Simulation summary

| Crystal | System | Theory | Remark | Bader charge of the reacting Ti atom at the transition state [e] | Bader charge of the reacting N atom at the transition state [e] | Bader charge of the reacting C atom at the transition state [e] | Bader charge of the reacting H atom at the transition state [e] |
|---|---|---|---|---|---|---|---|
| bare TiN(100) | reaction Ru(EtCp)2 → C14H17Ru* + H* (by C-H scission, with the H going to the surface's N; Ru(EtCp)2 = bis(ethylcyclopentadienyl)ruthenium), 1.16 nm² cell | r2SCAN+rVV10 | crowded by its periodic images | 1.88 | -1.74 | -0.45 | 0.36 |